Simulation summary

At the revTPSS level, Pd3RuSiGe3 [No. 6] (remark: doubtful: it includes the strain energy of another functional's geometry) shows a mixing enthalpy with respect to Pm RuPd3Ge4 and Pm RuPd3Si4 of 10.97 meV per atom.